First-principles data

amorphous SiO<sub>2</sub> with 4.1 OH groups/nm², Cl atom (in a molecule with no bond to the surface; bonded to 3 F) of intact adsorbed ClF3, coverage 0.69 per nm²
functional: r2SCAN ΔSCF on r2SCAN+rVV10 geometries
remark: not checked against measurements; one small patch, and a learned potential made the glass; the surface is metastable, as it has a lower form
Cl 2p3/2 CLS in the initial-state approximation, relative to Cl bonded to 3 F in an isolated ClF<sub>3</sub> molecule: 0.02 eV

Al<sub>2</sub>O<sub>3</sub>/4H-SiC(0001) stack, Si atom (bonded to 1 H at 1.48 Å and 3 C at 1.88 Å; 0.9 Å into the 4H-SiC from the interface at the Si face (0001) of 4H-SiC) in a stack
functional: HSE06 ΔSCF
remark: atoms' shifts narrowly missed their lab check; one small model of the interface; the frozen core made Si's shifts 12% too large in test molecules
E<sub>B</sub> − ⟨E<sub>B</sub>⟩ for Si 2p (average taken inside the 4H-SiC): -0.16 eV

free-standing puckered SnS ML with Cl at one S site
functional: r2SCAN+rVV10+SOC
remark: an unsure charge correction; such values missed their lab check
charge-state transition level (1-/2-) referenced to the VBM: 2.35 eV
charge-state transition level (1-/2-) under the CBM: -0.57 eV
(-1/-2) charge transition level relative to the vacuum level: -2.61 eV

GaH<sub>2</sub>⁻ + Br dissociation channel of electron attachment to an isolated GaH<sub>2</sub>Br molecule
functional: r2SCAN-D4//ωB97X-D3(BJ)
remark: not checked against measurements
0 K thermochemical limit for the reaction: 2.88 eV

Y-doped layered hexagonal Al<sub>0.75</sub>Sc<sub>0.25</sub>N (8.33% of cation sites, layers held flat), clamped to the wurtzite phase's (0001) plane at -1% biaxial strain, one quasi-random Al32Sc12Y4N48 cell
functional: r2SCAN+rVV10
Q<sub>Bader</sub>(Al), mean: 2.51 e
Q<sub>Bader</sub>(Y), mean: 1.92 e
Q<sub>Bader</sub>(Sc), mean: 1.85 e
Q<sub>Bader</sub>(N), mean: -2.30 e

Hf(MeCp)2Me(OMe) adsorbed on β-Si3N4(0001) with 6.0 F and 6.0 NH per nm², coverage 0.67 per nm², intact
functional: r2SCAN+rVV10
adsorption-induced deformation energy of the surface: 0.02 eV
adsorbate deformation energy: 0.07 eV
ΔE<sub>int</sub> of the deformed adsorbate and slab: -0.85 eV
non-local dispersion part of the adsorption energy: -0.61 eV

Hf<sub>0.5</sub>Zr<sub>0.5</sub>O<sub>2</sub> (polar orthorhombic Pca2₁) doped with Sr on 3.12% of the cation sublattice and charge-balanced by vacancies on 1.56% of O sites, (111) film at +3% biaxial strain, one quasi-random Zr16Hf15SrO63 cell, single domain, axis 1 the long one and 3 along the polarization as counted from fluorite
functional: LDA
remark: not checked against measurements
stiffness tensor element c<sub>44</sub>: 71 GPa
stiffness tensor element c<sub>55</sub>: 51 GPa
stiffness tensor element c<sub>66</sub>: 86 GPa

pair of neutral Si and W atoms in vacuum, lowest electronic state found, classical scattering by the repulsive part of the potential, by centre-of-mass energy
functional: scalar-relativistic LDA
remark: not checked against measurements
diffusion cross section at 100 eV: 3.87 Å²
diffusion cross section at 300 eV: 2.39 Å²
diffusion cross section at 1000 eV: 1.24 Å²
diffusion cross section at 3000 eV: 0.635 Å²

P21/m AuAl(010) with one adsorbed Cl atom per cell, 160 Å² surface cell, cell with β = 92°
functional: LAK + Boltzmann transport
remark: the same calculation in r2SCAN missed its lab check on pure metals; a wider cell would probably scatter more
diffuse scattering fraction 1 - p (0 for specular scattering): 0.300
one surface's contribution to (ρ − ρ<sub>0</sub>)d in a thick film, averaged over all current directions: 6.12 μΩ cm nm
(ρ<sub>film</sub> − ρ<sub>0</sub>)·t/2 for a thick film with two identical surfaces, j ∥ [100]: 8.56 μΩ cm nm
added resistivity times thickness per surface of a thick film (current perpendicular to [100]): 3.70 μΩ cm nm
σ<sub>diff</sub> per defect: 10.6 Å²
increase in ρt over the clean surface, normalized to 1 defect per nm²: 2.16 μΩ cm nm

La-substituted wurtzite Al<sub>0.75</sub>Sc<sub>0.25</sub>N (8.33% cation-site substitution), (0001) film at -1% biaxial strain, one quasi-random Al32Sc12La4N48 cell
functional: r²SCAN
remark: not checked against measurements
open-circuit LA velocity along c, v<sub>L</sub>^D: 8.53 km s⁻¹

gas-phase reaction AsMe2(iBu) → AsMe2 + iBu
functional: a collision-limit estimate on CCSD(T)//PBE0-D3(BJ)
remark: not checked against measurements
log10 of an upper bound on the high-pressure rate constant in s⁻¹ at 200 °C: -9.5
log10 of an upper bound on the high-pressure rate constant in s⁻¹ at 300 °C: -4.4
log10 of an upper bound on the high-pressure rate constant in s⁻¹ at 400 °C: -0.8

non-crystalline InGaZnO<sub>4</sub> formed by cooling at 3 kelvin per picosecond, O atom (bonded to 1 In and 2 Ga; to 2 In and 1 Ga without the defect; 2.90 Å from the defect) at an O vacancy holding one H (charge +1; as H on metal; the missing O was bonded to 1 Ga and 2 Zn; nearest metals Ga at 1.5 Å, Zn at 2.0 Å, Zn at 2.6 Å, Ga at 2.9 Å and Ga at 2.9 Å)
functional: r²SCAN
remark: not checked against measurements; a learned potential made the glass; includes a lasting rearrangement of the glass; without the cell's charged background, about 0.2 eV higher per unit of positive charge; with the core hole its sign may differ
O 1s binding energy shift in the initial-state approximation, relative to the O mean in the pristine film: -0.24 eV
initial-state ΔBE(O 1s) vs. the same atom without the defect: 0.25 eV

gaseous ReOF, name: fluorooxorhenium
functional: ωB97M-V//ωB97X-D3(BJ)
ground state multiplicity M: 3

V_O defect in the interface region of a-ZrO<sub>2</sub> on a-Al<sub>2</sub>O<sub>3</sub>, 1.9 Å into the amorphous Al2O3 from interface 1, total charge +1, reaction: H in the O vacancy → the vacancy + H on a nearby anion
functional: HSE06 + transition-state theory with a kT/h prefactor
remark: one path at one site in one model; the reactants have a lower arrangement; not checked against measurements
common logarithm of the forward rate coefficient in s⁻¹, with zero-point correction, at 125 °C: -13.3
common logarithm of the forward rate coefficient in s⁻¹, with zero-point correction, at 400 °C: -2.4

clean (0001) facet of α-phase Al<sub>2</sub>O<sub>3</sub>, ordered monolayer of the phosphonic acid C2H7O3P (R-PO(OH)2 → RPO3H* + H*, R = ethyl, H* on a surface anion), 5.11 molecules per nm², 1 per cell
functional: BEEF-vdW on rev-vdW-DF2 geometries
remark: this kind of calculation missed its lab check; such changes were mostly too negative; protons moved, so the layer isn't quite the equation's product; includes a rearrangement of the surface
work function change upon coating (vacuum level shift, no band bending): -0.05 eV

Hf–O bond cleavage in Hf(OH)<sub>3</sub>-OHf(OH)<sub>3</sub> (a cluster model of HfO<sub>2</sub>) by H<sub>2</sub>O<sub>2</sub> in aqueous solution with the reagent's O–O bond left intact, 3 further explicit waters, etchant at 1 mol/L, an alternative to the lowest path found, a path on which the metal first binds the new group
functional: r2SCAN-D4/SMD//B3LYP-D4
remark: this method missed its lab check; the metal has fewer neighbors than in many solids, so may react far more easily than its film; the metal may hold too few waters; ωB97M-V's barriers on metals are below measured ones; forms with a further bridge, which can be much lower, were left out
effective activation Gibbs energy at 25 °C (maximum rise above the lowest preceding minimum, reactants included): 66.1 kJ mol⁻¹